Relaxed structures from a DFT study of interstitial O near the interface of amorphous ZrO2 on amorphous Al2O3

They can include metastable forms and reference structures, such as a clean host or a free molecule. Learned potentials proposed many of the starting structures, and made any amorphous part.

A periodic cell (Al52O159Zr40, charge -1, net moment 1 μB), relaxed in r2SCAN:
251
Lattice="11 0 0 0 11 0 0 0 23.5601" pbc="T T T"
O 0.699 4.508 0.133
Al 3.279 7.132 0.078
Zr 0.018 6.559 0.165
Zr 4.628 2.258 0.424
Zr 1.104 9.461 0.375
O 9.599 3.104 0.511
O 3.732 5.407 0.543
O 2.304 0.146 0.568
O 7.055 7.221 0.554
Zr 8.123 1.787 0.808
O 10.073 8.287 1.046
Zr 8.01 8.908 1.05
Zr 4.467 9.982 1.041
O 1.655 7.552 1.269
O 4.367 7.774 1.416
O 8.588 10.925 1.388
O 7.436 4.968 1.612
O 0.838 1.942 1.655
O 6.296 9.815 1.762
Zr 5.364 5.804 1.876
O 4.328 1.069 1.989
O 5.001 3.669 2.006
O 10.218 5.866 2.117
Zr 10.993 3.81 2.155
O 0.748 9.815 2.383
O 6.944 1.607 2.555
O 3.324 9.867 2.722
Zr 2.076 0.602 2.76
O 1.62 4.327 3.052
Zr 10.633 8.064 3.054
O 8.483 8.943 3.113
Zr 2.98 7.931 3.28
Zr 8.285 5.348 3.424
O 3.941 6.142 3.371
O 6.642 6.709 3.383
Zr 7.417 10.787 3.456
Zr 5.186 2.377 3.588
O 9.492 3.603 3.573
O 1.253 7.079 3.907
O 3.286 1.61 4.102
O 9.088 0.739 4.154
O 6.941 3.922 4.221
O 9.391 6.973 4.395
O 0.981 0.753 4.462
O 6.038 9.564 4.457
Zr 2.671 4.981 4.596
O 4.408 3.891 4.718
Zr 7.455 7.963 4.888
Zr 8.36 2.492 5.018
O 10.897 8.974 4.964
O 6.52 1.414 5.1
O 3.431 8.389 5.208
Zr 10.404 10.854 5.523
O 1.792 3.41 5.635
O 8.456 9.714 5.641
O 7.537 5.986 5.692
Zr 2.345 1.428 5.976
Zr 5.841 4.756 5.995
O 1.618 5.937 6.145
Zr 10.906 7.17 6.071
Zr 4.786 9.509 6.165
O 4.176 0.478 6.275
O 10.008 1.939 6.264
O 10.209 5.186 6.264
O 4.189 5.949 6.383
O 7.691 3.464 6.712
O 6.511 8.351 6.678
O 1.31 10.881 6.77
O 4.887 3.337 7.249
Zr 0.75 4.16 7.222
O 1.122 8.117 7.445
Zr 5.762 1.507 7.519
Zr 8.523 5.242 7.538
Zr 2.935 6.96 7.585
O 9.406 7.326 7.642
Zr 7.822 9.754 7.595
O 9.937 10.476 7.583
O 7.787 0.86 7.71
O 1.572 2.354 7.905
O 5.827 10.416 7.919
O 6.456 5.368 7.971
O 3.762 8.801 7.989
Zr 9.581 1.656 8.285
O 10.028 3.737 8.374
O 1.535 5.546 8.543
Zr 0.768 9.896 8.461
O 4.011 1.095 8.83
Zr 5.155 4.351 9.121
O 6.205 2.543 9.3
O 4.055 6.176 9.375
O 0.035 0.765 9.523
O 8.41 9.306 9.492
O 8.641 5.59 9.553
Zr 4.357 10.183 9.561
O 3.23 3.712 9.741
Zr 2.263 1.829 9.786
O 2.224 10.493 9.793
Zr 9.479 7.455 9.913
O 5.767 8.579 10.133
O 0.097 8.744 10.068
O 8.965 2.185 10.164
Zr 2.109 5.344 10.454
O 2.303 7.402 10.563
O 5.907 0.091 10.669
O 0.858 3.704 10.665
Zr 9.562 4.095 10.744
O 10.678 6.103 11.11
Zr 4.452 7.418 11.056
Zr 5.656 2.085 11.212
O 5.516 4.213 11.176
Zr 7.292 9.668 11.201
O 3.727 1.619 11.403
Zr 10.23 0.842 11.472
O 8.332 7.774 11.517
O 3.694 9.276 11.456
Zr 1.582 9.018 11.633
O 1.346 1.412 11.753
O 8.339 0.246 11.985
O 3.413 5.757 12.247
O 10.245 2.652 12.342
O 8.488 4.506 12.256
O 5.914 6.647 12.332
Al 0.918 3.162 12.385
O 10.971 10.099 12.36
Al 5.163 5.041 12.81
Al 2.8 1.201 12.887
O 6.672 2.015 12.901
Al 10.735 6.283 12.9
Al 7.477 7.278 13.066
O 1.141 7.439 13.069
O 6.969 9.084 13.147
O 0.725 4.797 13.222
O 2.144 10.455 13.449
Al 8.166 1.26 13.592
O 2.232 2.862 13.57
O 4.684 3.387 13.629
O 4.313 0.6 13.745
O 9.077 6.444 13.74
Al 2.673 6.594 13.768
O 9.84 0.691 13.965
Al 8.305 4.487 14.058
O 6.531 4.585 14.097
O 3.579 8.144 14.072
Al 0.352 10.663 14.122
Al 5.605 1.646 14.323
Al 3.662 10.005 14.415
O 8.657 2.789 14.512
O 4.45 5.773 14.538
O 6.991 0.449 14.743
Al 6.861 9.679 14.82
Al 1.557 4.072 14.861
O 6.761 7.278 14.873
O 0.902 1.185 15.119
Al 10.246 2.107 15.128
Al 4.932 7.461 15.109
Al 5.252 4.328 15.336
O 2.027 5.802 15.257
O 5.19 9.423 15.418
O 10.862 9.601 15.435
O 10.888 3.795 15.518
O 5.304 2.551 15.84
O 8.237 9.143 15.806
O 8.438 5.158 15.94
O 3.198 10.852 15.949
Al 8.236 7.233 15.973
Al 2.256 1.347 16.218
O 2.482 3.2 16.17
O 9.999 7.03 16.387
O 9.702 1.197 16.555
Al 10.258 5.156 16.606
Al 9.308 10.39 16.556
Al 0.052 8.409 16.713
O 4.257 7.207 16.756
Al 2.343 6.24 16.999
O 5.793 4.827 17.05
Al 4.334 10.255 17.225
O 1.634 7.888 17.356
Al 7.585 4.692 17.474
O 0.764 5.467 17.519
Al 5.583 2.241 17.552
O 7.348 7.06 17.585
O 7.286 2.837 17.682
Al 8.578 1.65 17.791
O 10.317 9.642 17.835
O 8.01 10.989 17.798
O 5.381 0.559 17.872
O 2.52 1.529 17.934
Al 5.591 7.49 17.893
Al 2.543 3.366 17.98
O 9.614 4.374 18.129
O 3.199 5.123 18.127
O 5.486 9.193 18.11
O 2.933 10.049 18.383
O 4.416 3.096 18.668
Al 4.912 4.91 18.664
Al 6.72 10.309 18.785
Al 2.11 8.632 18.891
O 1.153 3.499 19.135
Al 0.157 5.004 19.189
O 7.594 5.12 19.231
O 5.3 6.543 19.323
O 9.204 2.031 19.368
Al 7.963 6.991 19.402
Al 10.662 10.342 19.424
Al 2.664 0.483 19.451
O 9.684 6.92 19.648
O 7.556 8.879 19.6
O 0.832 0.603 19.715
Al 8.789 3.834 19.752
O 0.675 8.971 19.863
O 1.089 6.22 20.163
O 3.039 7.892 20.159
O 6.684 0.399 20.307
Al 0.942 2.266 20.385
O 2.7 1.964 20.503
O 5.308 4.428 20.485
Al 3.929 3.186 20.605
Al 10.972 7.537 20.601
O 9.429 10.742 20.587
Al 8.247 1.252 20.71
O 10.224 4.246 20.738
O 3.733 10.609 20.744
O 7.781 3.017 21.001
Al 2.667 6.29 20.996
O 7.236 6.997 21.138
Al 5.712 6.091 21.166
O 2.937 4.509 21.347
Al 7.218 8.744 21.322
Al 3.948 8.854 21.382
Al 5.252 0.272 21.453
O 5.029 2.215 21.615
O 5.631 9.36 21.723
Al 6.351 3.464 21.831
O 4.307 6.942 21.932
O 0.406 2.398 22.095
O 0.038 8.06 22.307
Al 9.491 10.609 22.337
O 8.455 1.018 22.484
Al 10.317 3.855 22.54
O 6.389 5.078 22.581
O 8.347 9.283 22.582
O 1.933 6.351 22.655
O 9.388 5.507 22.949
O 3.088 8.919 23.037
Al 2.465 4.545 23.119
O 0.035 10.949 23.074
O 5.085 0.354 23.234
O 2.737 2.773 23.443
Al 1.245 1.529 23.485
O 6.572 2.712 23.493
Al 7.729 5.695 23.542

A periodic cell (Al52O159Zr40), relaxed in r2SCAN:
251
Lattice="11 0 0 0 11 0 0 0 23.5601" pbc="T T T"
O 0.689 4.51 0.132
Al 3.266 7.135 0.083
Zr 0.005 6.56 0.158
Zr 4.607 2.248 0.421
Zr 1.096 9.466 0.384
O 9.591 3.094 0.516
O 3.711 5.409 0.547
O 7.062 7.245 0.53
O 2.296 0.15 0.573
Zr 8.114 1.782 0.827
O 10.08 8.286 1.049
Zr 4.472 9.979 1.049
Zr 8.024 8.915 1.072
O 1.646 7.547 1.277
O 4.365 7.771 1.413
O 8.593 10.926 1.404
O 7.427 4.972 1.599
O 0.836 1.938 1.663
O 6.3 9.816 1.777
Zr 5.343 5.791 1.875
O 4.332 1.063 1.989
O 4.991 3.662 1.994
O 10.211 5.861 2.109
Zr 10.997 3.805 2.153
O 0.753 9.801 2.395
O 6.95 1.596 2.587
O 3.323 9.864 2.716
Zr 2.085 0.599 2.763
O 1.612 4.316 3.067
Zr 10.634 8.04 3.055
O 8.493 8.928 3.121
Zr 2.957 7.921 3.258
Zr 8.281 5.324 3.406
O 3.925 6.138 3.365
O 6.634 6.68 3.389
Zr 7.404 10.766 3.481
Zr 5.185 2.385 3.581
O 9.493 3.585 3.565
O 1.236 7.034 3.927
O 3.289 1.624 4.098
O 9.084 0.711 4.185
O 6.945 3.895 4.213
O 9.393 6.941 4.39
O 0.999 0.723 4.476
O 6.053 9.522 4.474
Zr 2.659 4.984 4.604
O 4.418 3.926 4.682
Zr 7.466 7.929 4.882
Zr 8.373 2.482 5.016
O 10.906 8.945 4.968
O 6.51 1.4 5.127
O 3.413 8.359 5.163
Zr 10.415 10.818 5.52
O 1.837 3.377 5.638
O 8.466 9.665 5.646
O 7.547 5.949 5.693
Zr 2.371 1.376 5.976
Zr 5.834 4.762 5.974
Zr 10.922 7.115 6.046
O 4.193 0.364 6.177
O 1.619 5.898 6.185
Zr 4.771 9.394 6.176
O 10.049 1.938 6.274
O 10.212 5.137 6.26
O 4.191 5.918 6.485
O 7.737 3.433 6.706
O 6.528 8.271 6.679
O 1.324 10.827 6.776
O 4.882 3.241 7.153
Zr 0.757 4.106 7.201
Zr 5.759 1.381 7.372
Zr 8.526 5.221 7.533
O 1.114 8.048 7.457
O 7.795 0.798 7.643
O 9.419 7.271 7.646
Zr 7.819 9.686 7.584
O 9.934 10.448 7.577
Zr 2.889 6.892 7.732
O 1.564 2.298 7.876
O 5.832 10.342 7.9
O 6.465 5.275 7.971
O 3.785 8.728 8.027
Zr 9.562 1.606 8.252
O 10.022 3.728 8.421
Zr 0.748 9.826 8.434
O 1.646 5.351 8.563
O 3.934 0.963 8.674
Zr 5.137 4.186 8.994
O 6.151 2.376 9.198
O 0.031 0.733 9.513
O 4.146 5.992 9.457
O 8.431 9.235 9.482
O 8.615 5.563 9.579
Zr 4.345 10.124 9.598
Zr 2.242 1.689 9.699
O 2.182 10.378 9.786
O 3.315 3.491 9.872
Zr 9.491 7.41 9.926
O 8.971 2.159 10.146
O 0.084 8.67 10.052
O 2.316 7.344 10.238
O 5.823 8.552 10.194
O 6.037 0.029 10.528
Zr 2.223 5.258 10.521
O 0.841 3.709 10.595
Zr 9.645 4.045 10.63
O 5.664 4.032 11.044
Zr 5.575 1.893 11.082
O 10.67 6.026 11.13
Zr 4.532 7.27 11.057
O 3.768 1.018 11.199
Zr 7.35 9.623 11.189
O 3.676 9.095 11.449
Zr 10.232 0.86 11.472
Zr 1.577 8.901 11.546
O 8.509 7.848 11.625
O 1.36 1.416 11.718
O 8.287 0.32 11.96
O 8.29 4.442 12.165
O 3.313 5.994 12.21
O 6.224 6.552 12.193
O 10.286 2.743 12.286
Al 1.022 3.147 12.308
Al 6.568 4.816 12.272
O 10.993 10.107 12.294
O 2.976 3.171 12.611
Al 2.843 1.069 12.74
O 6.485 2.092 12.895
Al 10.836 6.232 12.89
O 1.166 7.436 13.027
Al 7.584 7.349 13.124
O 0.849 4.744 13.23
O 6.977 9.101 13.166
O 2.139 10.461 13.418
Al 8.132 1.333 13.507
O 4.31 0.616 13.747
O 9.169 6.285 13.707
O 2.145 2.637 13.783
Al 2.78 6.612 13.816
O 9.848 0.753 13.862
O 6.633 4.618 14.043
Al 8.426 4.556 14.149
Al 0.346 10.683 14.068
O 3.574 8.207 14.17
Al 5.642 1.542 14.377
O 8.644 2.82 14.449
Al 3.612 10.025 14.441
O 7.042 0.477 14.716
O 4.387 5.873 14.677
Al 6.865 9.706 14.832
Al 1.461 4.179 14.943
O 6.789 7.317 14.905
O 0.833 1.218 15.143
Al 10.211 2.129 15.095
Al 4.923 7.542 15.202
Al 5.406 4.616 15.296
O 1.95 5.892 15.283
O 10.828 9.646 15.4
O 5.203 2.812 15.548
O 10.776 3.88 15.492
O 5.204 9.505 15.46
O 8.228 9.188 15.83
O 3.111 10.863 15.937
O 8.408 5.225 15.983
Al 8.188 7.324 16.103
Al 2.199 1.376 16.23
O 2.359 3.255 16.206
O 9.96 7.1 16.413
O 9.606 1.235 16.502
Al 9.312 10.433 16.548
Al 10.207 5.225 16.64
Al 0.049 8.47 16.696
O 4.304 7.364 16.864
Al 2.268 6.284 17.028
O 5.825 4.881 17.061
Al 4.35 10.336 17.187
Al 5.484 2.433 17.334
O 1.614 7.94 17.358
O 5.299 0.759 17.49
O 7.231 2.859 17.529
Al 7.615 4.664 17.508
O 0.707 5.513 17.543
O 7.327 7.172 17.679
Al 8.482 1.659 17.757
O 10.337 9.711 17.82
O 8.009 10.976 17.818
O 2.475 1.571 17.939
Al 2.511 3.413 17.999
Al 5.589 7.642 18.018
O 9.561 4.387 18.125
O 3.172 5.202 18.123
O 5.519 9.363 18.214
O 2.957 10.093 18.378
O 4.385 3.179 18.598
Al 4.89 4.991 18.653
Al 2.12 8.683 18.888
Al 6.876 10.243 18.907
O 1.127 3.554 19.151
Al 0.117 5.059 19.227
O 7.577 5.119 19.248
O 9.096 2.066 19.328
Al 2.66 0.52 19.444
O 5.298 6.596 19.375
Al 10.667 10.389 19.427
Al 7.98 6.959 19.46
O 0.83 0.645 19.732
O 9.714 6.855 19.655
O 7.64 8.843 19.705
Al 8.779 3.846 19.782
O 0.662 8.999 19.849
O 1.101 6.248 20.169
O 3.032 7.927 20.162
O 6.67 0.428 20.283
Al 0.959 2.311 20.397
O 2.715 2.008 20.477
O 5.316 4.441 20.467
Al 3.946 3.219 20.59
Al 10.983 7.56 20.6
O 9.422 10.793 20.58
Al 8.23 1.284 20.725
O 10.218 4.25 20.746
O 3.717 10.637 20.756
Al 2.669 6.315 21.004
O 7.802 3.05 21.063
Al 5.688 6.087 21.196
O 7.244 6.951 21.188
O 2.948 4.531 21.344
Al 5.243 0.287 21.447
Al 7.218 8.691 21.413
Al 3.933 8.882 21.391
O 5.033 2.226 21.602
O 5.632 9.364 21.701
Al 6.345 3.466 21.86
O 4.292 6.957 21.943
O 0.401 2.408 22.098
O 0.03 8.072 22.303
Al 9.487 10.627 22.335
O 8.422 1.011 22.494
Al 10.301 3.854 22.553
O 6.337 5.074 22.617
O 8.368 9.286 22.602
O 1.92 6.358 22.657
O 9.374 5.504 22.947
O 3.079 8.927 23.044
Al 2.454 4.549 23.114
O 0.029 10.959 23.076
O 5.076 0.348 23.226
O 2.724 2.775 23.433
Al 1.233 1.529 23.489
O 6.555 2.699 23.511
Al 7.712 5.706 23.532

A periodic cell (Al52O159Zr40), relaxed in r2SCAN:
251
Lattice="11 0 0 0 11 0 0 0 23.5601" pbc="T T T"
O 0.689 4.509 0.135
Al 3.28 7.132 0.068
Zr 0.011 6.558 0.162
Zr 4.606 2.26 0.421
Zr 1.092 9.463 0.377
O 9.588 3.101 0.514
O 3.721 5.404 0.537
O 2.291 0.15 0.57
O 7.067 7.226 0.555
Zr 8.106 1.798 0.818
O 10.076 8.285 1.049
Zr 8.022 8.904 1.049
Zr 4.464 9.984 1.032
O 1.648 7.547 1.271
O 4.363 7.769 1.406
O 8.574 10.936 1.416
O 7.426 4.954 1.609
O 0.828 1.936 1.666
O 6.295 9.806 1.752
Zr 5.34 5.792 1.879
O 4.329 1.072 1.99
O 4.988 3.67 2.003
O 10.207 5.86 2.116
Zr 10.988 3.804 2.158
O 0.754 9.792 2.394
O 6.948 1.615 2.59
O 3.324 9.868 2.703
Zr 2.074 0.594 2.762
O 1.604 4.313 3.069
Zr 10.627 8.034 3.057
O 8.486 8.927 3.112
Zr 2.944 7.921 3.228
Zr 8.27 5.319 3.415
O 3.915 6.139 3.36
O 6.628 6.675 3.393
Zr 7.405 10.772 3.425
Zr 5.168 2.391 3.589
O 9.482 3.577 3.574
O 1.236 7.027 3.91
O 3.273 1.621 4.101
O 9.05 0.694 4.232
O 6.936 3.906 4.234
O 9.379 6.942 4.401
O 0.981 0.723 4.478
O 6.068 9.557 4.463
Zr 2.639 5.004 4.606
O 4.394 3.927 4.691
Zr 7.455 7.933 4.882
Zr 8.352 2.484 5.036
O 10.917 8.945 4.964
O 6.472 1.435 5.149
O 3.411 8.383 5.13
Zr 10.414 10.807 5.538
O 1.811 3.393 5.642
O 7.514 5.96 5.723
O 8.504 9.598 5.686
Zr 2.348 1.397 5.975
Zr 5.796 4.77 5.994
Zr 10.881 7.131 6.07
Zr 4.76 9.42 6.132
O 4.166 0.389 6.202
O 1.576 5.914 6.18
O 10.049 1.96 6.29
O 10.166 5.147 6.282
O 4.143 5.925 6.459
O 7.71 3.426 6.73
O 6.492 8.286 6.665
O 1.315 10.844 6.788
O 4.842 3.245 7.176
Zr 0.714 4.109 7.198
Zr 5.757 1.401 7.364
O 1.081 8.079 7.462
O 7.792 0.788 7.619
Zr 8.479 5.22 7.554
Zr 7.808 9.675 7.588
O 9.938 10.458 7.598
Zr 2.85 6.901 7.718
O 9.384 7.282 7.672
O 1.555 2.317 7.899
O 5.817 10.356 7.886
O 6.414 5.269 7.993
O 3.756 8.743 7.974
Zr 9.546 1.607 8.259
O 9.994 3.725 8.444
Zr 0.757 9.861 8.464
O 1.537 5.41 8.552
O 3.93 0.978 8.733
Zr 5.088 4.168 9.031
O 6.168 2.379 9.193
O 4.106 6.02 9.419
O 0.018 0.751 9.541
O 8.434 9.263 9.493
Zr 4.326 10.077 9.517
O 8.591 5.567 9.596
Zr 2.261 1.752 9.731
O 3.214 3.613 9.825
O 2.199 10.426 9.827
Zr 9.494 7.421 9.914
O 8.913 2.155 10.146
O 5.836 8.503 10.137
O 0.071 8.703 10.069
O 2.295 7.405 10.19
Zr 2.126 5.331 10.495
O 0.816 3.694 10.633
Zr 9.597 4.037 10.635
O 5.94 10.956 10.557
Zr 4.532 7.262 11.031
Zr 5.756 1.858 11.112
O 5.621 4 11.075
O 10.68 6.026 11.111
Zr 7.319 9.595 11.182
O 3.825 1.405 11.308
O 3.7 9.104 11.416
Zr 10.206 0.827 11.479
O 8.489 7.832 11.604
Zr 1.588 8.9 11.563
O 1.358 1.415 11.78
O 8.238 0.335 11.96
O 8.242 4.429 12.176
O 3.281 6.009 12.156
O 6.202 6.539 12.202
O 10.216 2.704 12.288
Al 0.922 3.143 12.337
Al 6.514 4.8 12.31
O 10.995 10.106 12.308
Al 2.883 1.021 12.763
Al 10.817 6.228 12.887
O 6.522 2.098 12.977
O 1.159 7.426 13.001
Al 7.581 7.333 13.115
O 0.786 4.727 13.22
O 6.985 9.091 13.157
O 2.443 2.773 13.325
O 2.169 10.42 13.408
Al 8.153 1.325 13.559
O 4.359 0.534 13.732
O 9.141 6.282 13.691
Al 2.824 6.578 13.811
O 9.85 0.736 13.885
O 3.186 3.907 13.932
O 6.586 4.575 14.078
O 3.603 8.194 14.144
Al 0.368 10.686 14.062
Al 8.388 4.547 14.174
Al 5.659 1.476 14.41
O 8.678 2.822 14.488
Al 3.643 9.989 14.453
O 7.069 0.431 14.748
O 4.404 5.892 14.676
Al 6.888 9.652 14.843
Al 1.603 4.251 14.93
O 6.806 7.34 14.9
O 0.92 1.251 15.015
Al 10.275 2.158 15.092
Al 4.935 7.529 15.209
Al 5.277 4.5 15.265
O 1.943 5.982 15.3
O 10.874 9.664 15.414
O 10.861 3.894 15.477
O 5.221 9.478 15.48
O 5.219 2.685 15.629
O 8.269 9.176 15.836
O 3.157 10.879 15.941
O 8.426 5.22 15.978
Al 8.211 7.311 16.096
Al 2.2 1.373 16.228
O 2.317 3.211 16.229
O 9.982 7.09 16.399
O 9.715 1.247 16.519
Al 9.341 10.443 16.546
Al 10.252 5.211 16.629
Al 0.061 8.463 16.698
O 4.268 7.335 16.861
O 5.796 4.836 17.033
Al 2.307 6.313 17.041
Al 4.34 10.324 17.226
Al 5.528 2.368 17.402
O 1.617 7.951 17.383
Al 7.59 4.671 17.482
O 7.266 2.851 17.551
O 0.737 5.523 17.552
O 5.376 0.682 17.662
O 7.311 7.148 17.652
O 8.039 0.015 17.788
Al 8.563 1.687 17.752
O 10.346 9.702 17.824
O 2.499 1.544 17.943
Al 2.51 3.391 18.001
Al 5.572 7.609 18.005
O 9.593 4.387 18.123
O 3.18 5.168 18.114
O 5.49 9.316 18.207
O 2.943 10.09 18.39
O 4.398 3.145 18.619
Al 4.894 4.958 18.643
Al 6.807 10.325 18.825
Al 2.106 8.686 18.909
O 1.132 3.538 19.153
Al 0.136 5.047 19.216
O 7.582 5.128 19.223
O 9.139 2.073 19.343
O 5.281 6.57 19.361
Al 7.972 6.993 19.432
Al 10.66 10.383 19.43
Al 2.657 0.515 19.459
O 7.607 8.897 19.64
O 0.827 0.639 19.733
O 9.697 6.897 19.653
Al 8.787 3.86 19.769
O 0.659 9.006 19.876
O 1.094 6.249 20.173
O 3.033 7.925 20.167
O 6.671 0.441 20.282
Al 0.949 2.301 20.4
O 2.706 2.003 20.492
O 5.319 4.436 20.47
Al 3.942 3.213 20.592
Al 10.974 7.559 20.607
O 9.42 10.796 20.583
Al 8.234 1.29 20.716
O 10.221 4.266 20.746
O 3.719 10.639 20.758
O 7.8 3.055 21.044
Al 2.669 6.313 21
O 7.23 6.997 21.146
Al 5.698 6.096 21.179
O 2.946 4.53 21.342
Al 7.217 8.742 21.35
Al 5.246 0.295 21.448
Al 3.94 8.884 21.388
O 5.03 2.23 21.608
O 5.631 9.38 21.71
Al 6.346 3.476 21.844
O 4.3 6.959 21.94
O 0.392 2.407 22.101
O 0.035 8.07 22.313
Al 9.482 10.634 22.332
O 8.42 1.02 22.493
Al 10.301 3.86 22.548
O 6.367 5.089 22.594
O 8.358 9.293 22.585
O 1.925 6.355 22.656
O 9.377 5.509 22.952
O 3.08 8.928 23.041
Al 2.454 4.548 23.111
O 0.019 10.959 23.085
O 5.078 0.363 23.229
O 2.719 2.775 23.436
Al 1.228 1.531 23.491
O 6.553 2.72 23.507
Al 7.72 5.693 23.548
